Simulation summary

MgHf$_2$B$_6$ [P6/mmm, hexagonal] was studied in PET-MAD-S 1.6 (machine-learned potential), where its G$_{VRH}$ equals 155.5 GPa, its Young's modulus E in the Hill approximation equals 357.0 GPa, its elastic stiffness c11 equals 396.5 GPa, its elastic stiffness c12 equals 80.22 GPa, its elastic stiffness c13 equals 61.01 GPa and its elastic stiffness c33 equals 331.4 GPa.
Zr$_2$I$_5$Cl [Amm2, orthorhombic] was studied in PET-OMat-S+D3(BJ) (machine-learned potential), where its G$_{VRH}$ equals 8.37 GPa, its Young's modulus E in the Hill approximation equals 20.89 GPa and its Poisson's ratio (Voigt–Reuss–Hill average) equals 0.248.
1T-HfSe$_2$ was studied in rev-vdW-DF2, where its G$_{VRH}$ equals 25.10 GPa, its Young's modulus E in the Hill approximation equals 60.64 GPa, its elastic stiffness c11 equals 118.1 GPa, its elastic stiffness c12 equals 23.35 GPa and its elastic stiffness c13 equals 8.58 GPa.
Within SevenNet-0 (machine-learned potential), Pt2Ag3 [I4/mmm] is found to have a G$_{VRH}$ of 25.79 GPa, a Young's modulus E in the Hill approximation of 72.82 GPa, an elastic stiffness c11 of 227.8 GPa, an elastic stiffness c12 of 80.30 GPa, an elastic stiffness c13 of 119.0 GPa and an elastic stiffness c33 of 155.0 GPa.
Within MACE-MPA-0 (machine-learned potential), CoPtNi$_3$Al$_5$ [I4mm, tetragonal] is found to have a G$_{VRH}$ of 64.57 GPa, a Young's modulus E in the Hill approximation of 172.7 GPa, a maximum zone-centre vibrational frequency of the computational cell of 343.1 cm-1, a relative energy taking the P4mm atomic ordering with 18% unlike-species pairs as zero of 5.139 meV atom⁻¹, a Poisson's ratio (Voigt–Reuss–Hill average) of 0.338 and a v$_L$ (polycrystal) of 5.910 km s⁻¹.
Within r2SCAN, Rh$_2$Pd$_7$ [Fmmm, orthorhombic] (remark: doubtful) is found to have a G$_{VRH}$ of 78.49 GPa, a Young's modulus E in the Hill approximation of 207.2 GPa, a Poisson's ratio (Voigt–Reuss–Hill average) of 0.320, a v$_L$ (polycrystal) of 5.007 km s⁻¹, a transverse wave speed c$_T$ in a polycrystalline solid of 2.576 km s⁻¹ and a Debye temperature derived from elastic moduli of 349.6 K.
Within SevenNet-l3i5 (machine-learned potential), FePd$_4$In$_5$ [P4/mmm, tetragonal] is found to have a G$_{VRH}$ of 10.56 GPa, a Young's modulus E in the Hill approximation of 30.72 GPa, an elastic stiffness c11 of 116.3 GPa, an elastic stiffness c12 of 114.8 GPa, an elastic stiffness c13 of 111.0 GPa and an elastic stiffness c33 of 115.3 GPa.
Zr2PdSi2 [Immm] was studied in SevenNet-0 (machine-learned potential), where its G$_{VRH}$ equals 57.02 GPa, its Young's modulus E in the Hill approximation equals 152.6 GPa, its energy difference ΔE with respect to the C2/m phase equals -14.76 meV atom⁻¹, its Poisson's ratio (Voigt–Reuss–Hill average) equals 0.338, its v$_L$ (polycrystal) equals 5.903 km s⁻¹ and its transverse wave speed c$_T$ in a polycrystalline solid equals 2.923 km s⁻¹.
Within PBEsol, Cd$_3$Be$_2$Se$_5$ [Imm2, orthorhombic] is found to have a G$_{VRH}$ of 24.19 GPa, a Young's modulus E in the Hill approximation of 64.06 GPa, a Poisson's ratio (Voigt–Reuss–Hill average) of 0.324, a v$_L$ (polycrystal) of 4.148 km s⁻¹ and a transverse wave speed c$_T$ in a polycrystalline solid of 2.117 km s⁻¹.
Within PET-MAD-S 1.6 (machine-learned potential), Ag$_5$Li$_3$ [P4/mmm, tetragonal] is found to have a G$_{VRH}$ of 20.64 GPa, a Young's modulus E in the Hill approximation of 52.57 GPa, an elastic stiffness c11 of 74.39 GPa, an elastic stiffness c12 of 19.88 GPa, an elastic stiffness c13 of 30.79 GPa and an elastic stiffness c33 of 43.54 GPa.
Within PET-OMat-S (machine-learned potential), Ag$_2$AuGa$_4$ [C2/m, monoclinic] is found to have a G$_{VRH}$ of 13.31 GPa, a Young's modulus E in the Hill approximation of 37.04 GPa, a Poisson's ratio (Voigt–Reuss–Hill average) of 0.391, a v$_L$ (polycrystal) of 2.938 km s⁻¹, a transverse wave speed c$_T$ in a polycrystalline solid of 1.242 km s⁻¹ and a Debye temperature derived from elastic moduli of 156.6 K.
Hf$_3$Pd [Pm$\bar{3}$n, cubic] was studied in PET-OMat-S (machine-learned potential), where its G$_{VRH}$ equals 29.08 GPa, its Young's modulus E in the Hill approximation equals 80.67 GPa, its elastic stiffness c11 equals 195.2 GPa, its elastic stiffness c12 equals 80.63 GPa, its elastic stiffness c44 equals 17.80 GPa and its Poisson's ratio (Voigt–Reuss–Hill average) equals 0.387.
Within MACE-MPA-0 (machine-learned potential), Ba$_3$SnO$_5$ [P$\bar{4}$3m, cubic] (remark: doubtful: the cell is unstable against strain in DFT) is found to have a G$_{VRH}$ of 2.69 GPa, a Young's modulus E in the Hill approximation of 7.95 GPa, an elastic stiffness c11 of 80.79 GPa, an elastic stiffness c12 of 57.87 GPa, an elastic stiffness c44 of 0.35 GPa and a Poisson's ratio (Voigt–Reuss–Hill average) of 0.480.
Within MACE-MPA-0 (machine-learned potential), Ba3MgTa2S9 [P-3m1] is found to have a G$_{VRH}$ of 29.73 GPa, a Young's modulus E in the Hill approximation of 75.88 GPa, an elastic stiffness c11 of 102.1 GPa, an elastic stiffness c12 of 38.03 GPa, an elastic stiffness c13 of 34.39 GPa and an elastic stiffness c33 of 92.04 GPa.
Within SevenNet-0 (machine-learned potential), TaIr3O8 [R-3] is found to have a G$_{VRH}$ of 85.05 GPa, a Young's modulus E in the Hill approximation of 230.5 GPa, an elastic stiffness c11 of 365.1 GPa, an elastic stiffness c12 of 180.3 GPa, an elastic stiffness c13 of 233.7 GPa and an elastic stiffness c33 of 372.4 GPa.
Within PET-OMat-S+D3(BJ) (machine-learned potential), Sc$_2$In$_2$SeS$_5$ [Cm, monoclinic] is found to have a G$_{VRH}$ of 19.07 GPa, a Young's modulus E in the Hill approximation of 49.10 GPa and a Poisson's ratio (Voigt–Reuss–Hill average) of 0.287.